DFT results

compound & method & result \\
\hline
85%-Al AlGaN with Si doping of 10^18/cm³ at a growth temperature of 1050 °C and a relative chemical potential Δμ(N) of −1 eV & our DFT code (r2SCAN, Freysoldt) & log10 electron carrier concentration (cm^-3) 17.23; log10 of the concentration of fixed negative charges in cm⁻³ 17.38; donor supersaturation Δμ 0.208 eV \\
88%-Al AlGaN with Si doping of 10^17.7/cm³ at a growth temperature of 1100 °C and a relative chemical potential Δμ(N) of −1 eV & VASP (PBEsol, Makov-Payne) & log10 electron carrier concentration (cm^-3) 17.49; log10([V_cation]_total/cm⁻³), bound vacancies included 12.33; donor supersaturation Δμ -0.395 eV \\
90%-Al AlGaN with Si doping of 10^19.1/cm³ at a growth temperature of 1300 °C and a relative chemical potential Δμ(N) of −1.1 eV & VASP (PBEsol, Makov-Payne) & log10 electron carrier concentration (cm^-3) 19.06; log10([V_cation]_total/cm⁻³), bound vacancies included 17.58; donor supersaturation Δμ 0.0478 eV \\
33%-Al AlGaN with Si doping of 10^19.5/cm³ at a growth temperature of 1200 °C and a relative chemical potential Δμ(N) of −1 eV & VASP (PBEsol, Makov-Payne) & log10 electron carrier concentration (cm^-3) 19.50; log10([V_cation]_total/cm⁻³), bound vacancies included 12.06; donor supersaturation Δμ -0.384 eV \\
47%-Al AlGaN with Si doping of 10^19.1/cm³ at a growth temperature of 1300 °C and a relative chemical potential Δμ(N) of −1.1 eV & HSE (32% exact exchange) defect energies with charge neutrality & log10 electron carrier concentration (cm^-3) 19.04; log10([V_cation]_total/cm⁻³), bound vacancies included 17.73; donor supersaturation Δμ 0.287 eV \\